alpha-quartz SiO2 (P3221), interstitial O, charge -2, C1 symmetry, local vibrational mode: the only one, mainly a stretch of Si-O, in a phonon gap / RPBE at r²SCAN's lattice (remark: its lab check passed, but had no case like this; may lie within the host's longitudinal optical band) / vibrational wavenumber in the harmonic approximation using a cell with 72 sites and a single k point 890 cm⁻¹
bare Co(0001) vs. a-SiO₂ (4.1 OH/nm²), initial uptake of tricarbonyl(trimethylenemethane)ruthenium after the inhibitor (dimethylamino)trimethylsilane (100 Pa; a full layer wherever it stays), precursor supplied at 10 Pa / transition-state theory on optB88-vdW//r²SCAN+rVV10 (no better than guessing on published processes) (remark: r2SCAN+rVV10 missed its lab check on sticking probabilities; first steps on ideal surfaces, not a film's selectivity; one patch of a glass that a learned potential made; the limits are for a further step that takes 1 s or no time; the reference surface relaxed to a lower form; the slab has a lower form; this approach missed its lab check on selectivity; uptake on Co(0001) is rough; uptake on SiO2 is rough) / lower bound on the base-10 logarithm of the uptake rate on Co(0001) relative to SiO₂ at 150 °C 30.6 / lower bound on the base-10 logarithm of the uptake rate on Co(0001) relative to SiO₂ at 250 °C 26.9 / upper bound for the uptake rate on Co(0001) relative to that on SiO₂, as log10, at 150 °C 35.1 / upper bound for the uptake rate on Co(0001) relative to that on SiO₂, as log10, at 250 °C 31.6
a-InGaZnO (In:Ga:Zn = 4:1:1), O atom (bonded to 2 In and 2 Zn; 2.55 Å from the defect) at an O vacancy (charge +2; the missing O was bonded to 2 In, 1 Ga and 1 Zn; nearest metals Ga at 2.3 Å, In at 2.3 Å, In at 2.5 Å, Zn at 2.7 Å and In at 3.6 Å) / DFT (r2SCAN) (remark: not checked against measurements; a learned potential made the glass; includes a lasting rearrangement of the glass; without the cell's charged background, about 0.2 eV higher per unit of positive charge; with the core hole its sign may differ) / initial-state O 1s core-level binding energy shift relative to the O average in the defect-free film 0.38 eV / O 1s binding energy shift in the initial-state approximation, relative to the same atom without the defect 0.47 eV
W substituting for Hf at the 180° domain wall on (010) in ferroelectric orthorhombic (Pca2_1) HfO₂, tetragonal order parameter of opposite sign on the two sides, polar layers in registry, local Pbca stacking, charge q = +2, defect at (0, 0, 0) referred to the nonpolar parent cell, 53 Å² of wall per defect, wall moves by O shifting across the cation plane / LDA on r²SCAN+rVV10 geometries (remark: not checked against measurements; uncorrected for its images' field, which can attract the wall) / domain-wall step barrier through the defect, easier direction 1.045 eV / energy barrier for the DW to step through the point defect, hard direction of motion 1.058 eV / overall migration barrier of the domain wall past the defect in the easier direction 1.110 eV / overall DW propagation barrier across the defect site (harder direction) 1.111 eV